- GaAl5P3As3 [P3m1], +1% biaxial strain in the (0001) plane: r²SCAN lattice parameter a 3.981 Å, unit-cell parameter c 19.22 Å, density ρ 3.288 g/cm3, average nearest-neighbor distance ⟨d_NN⟩ 2.404 Å, minimum distance from Al to its nearest neighbors 2.369 Å, longest center-to-vertex distance in the Al coordination polyhedron 2.457 Å
- ordered Cd0.75Zn0.25Se0.25Te0.75 [R3m], 1 GPa: GGA-PBEsol electron effective mass m* 0.06 m_0